First-principles data

## Si(110) bearing one H per top Si atom, paired against amorphous SiO<sub>2</sub> with an OH coverage of 4.1 nm⁻², initial uptake of tricarbonyl(trimethylenemethane)ruthenium with no inhibitor, partial pressure of the precursor: 10 Pa
transition-state theory on optB88-vdW//r²SCAN+rVV10 (no better than guessing on published processes) results
remark: r2SCAN+rVV10 missed its lab check on sticking probabilities; first steps on ideal surfaces, not a film's selectivity; one patch of a glass that a learned potential made; the limits are for a further step that takes 1 s or no time; the reference surface relaxed to a lower form; the slab has a lower form; this approach missed its lab check on selectivity
lower limit of log10 of the uptake rate on H-terminated Si(110) over that on SiO<sub>2</sub> at 250 °C: -11.3
lower limit of log10 of the uptake rate on H-terminated Si(110) over that on SiO<sub>2</sub> at 350 °C: -9.1
upper limit of log10[r(Si(110)-H)/r(SiO<sub>2</sub>)] at 250 °C: -9.0
upper limit of log10[r(Si(110)-H)/r(SiO<sub>2</sub>)] at 350 °C: -5.2